Calculated properties

Formula  Functional  Remark  Result
Fm-3m Au(111) on P63/mmc BN(0001)  r2SCAN+rVV10  this method failed a lab check: work of separation  work of separation 0.51 J/m²
film of AlGaAs2(112) [zincblende (110)] on NaI(110)  r2SCAN+rVV10  -  work of separation 0.27 J/m²; shortest distance across 2.80 Å; interface dipole 1.02 eV